When Ga₃SbNAs₃ (space group Amm2, orthorhombic) is calculated with PET-MAD-S 1.6 (machine-learned potential), the compression modulus is 58 GPa. We ran SevenNet-0 (machine-learned potential) on ordered GeAs₀.₂₅P₀.₇₅ (space group I4mm, tetragonal) and found that its compression modulus is 67 GPa. We ran SevenNet-l3i5 (machine-learned potential) on gold indium bismuth antimonide (Au₂In₂BiSb) (space group R3m, rhombohedral) and found that its compression modulus is 68 GPa. We ran PET-OMAD-S (machine-learned potential) on rubidium cadmium phosphide (RbCdP) (space group P6̄m2, hexagonal) and found that its compression modulus is 30 GPa. When In4NPAs2 (space group I-4) is calculated with PET-OMat-S (machine-learned potential), the compression modulus is 62 GPa. When PbLiNO (space group R3m, rhombohedral) is calculated with SevenNet-l3i5 (machine-learned potential), the compression modulus is 62 GPa. When ordered Sr₃As₁.₅P₀.₅ (space group Cm, monoclinic) is calculated with PET-MAD-S 1.6 (machine-learned potential) (remark: doubtful: it relaxed to a cell whose proportions differ from the given one's by over 8%), the compression modulus is 23 GPa. When scandium tantalum boride (ScTaB₄) (space group Immm, orthorhombic) is calculated with SevenNet-l3i5 (machine-learned potential), the compression modulus is 237 GPa.